Compound, Case, Functional, Remark, ⁶⁷Zn isotropic hf coupling [MHz], Principal ⁶⁷Zn HFCC (smallest in magnitude) [MHz], Intermediate-magnitude principal value of the ⁶⁷Zn hyperfine tensor [MHz], ⁶⁷Zn hyperfine principal value (largest in magnitude) [MHz]
amorphous In-Ga-Zn oxide (In:Ga:Zn = 2:1:3), "Zn atom (neighbours O at 1.88 and 1.94 Å; H at 1.66 Å; nearest metal Zn at 2.87 Å; 1.66 Å from the defect) at an O vacancy with one H 3.0 Å away (charge 0; as H on metal; the missing O was bonded to 2 In and 2 Zn; the metals nearest to the vacant site are In at 1.8 Å, Zn at 2.1 Å, Zn at 2.1 Å, Zn at 2.5 Å and Zn at 3.4 Å)", HSE06 on r2SCAN geometries, not checked against measurements; a learned potential made the glass; the structure isn't a minimum in HSE06; the isotropic part lacks core polarization; this form is never the stable one in HSE06, 56.0, 49.5, 52.0, 66.6